crystal & symmetry & system & theory & remark & result \\
\hline
monoclinic ZrO$_{2}$ & - & Co on the Zr site, charge 0, spin 5/2, about C1 symmetry, nucleus: Zr with 7 O at 2.05 to 2.26 Å, 3.8 Å from the atom with the most spin & HSE & not checked against measurements & ⁹¹Zr nuclear quadrupole coupling constant (NQCC) -28.9 MHz; quadrupolar asymmetry parameter η$_{Q}$ 0.48 \\
ZrHfO$_{4}$ & #7 & F–Sr defect pair (F$_{O}$–Sr$_{Hf}$), polar orthorhombic phase, Hf and Zr in alternate (001) planes, charge 0, spin 1/2, on the O site with 2 Hf and 1 Zr at a mean 2.11 Å, about C1 symmetry, nucleus: Zr with 7 O at 2.06 to 2.21 Å, 3.18 Å from the atom with the most spin & DD-PBE0 on HSE06 geometries & this charge is never the stable one; the defect's images may have set the spin's place & ⁹¹Zr nuclear quadrupole coupling constant (NQCC) 19.6 MHz; local spin population from Voronoi analysis -0.006 electrons \\